Within PBEsol, a (110) film of HfAl (about 12 Å thick, with Ti for the outermost Hf) is found to have a mean nearest-neighbour distance of 2.712 Å, an out-of-plane distance between the outermost atoms of 10.47 Å and a distance from a substituent to the closest unsubstituted atom of the slab of 2.717 Å.

Within PET-OMAD-S (machine-learned potential), Ba3Mg3Cu2Au (space group P-6) is found to have a G_VRH of 8.48 GPa, an aggregate Young's modulus Y (VRH) of 23.21 GPa, a highest Gamma-point phonon wavenumber of the calculated cell of 202.4 1/cm, an energy of mixing ΔE_mix (reference states: BaMgAu and BaMgCu, both in space group P-62m) of 4.256 meV atom⁻¹, a ν_VRH of 0.369 and a longitudinal acoustic velocity (polycrystalline average) of 2.744 km s⁻¹.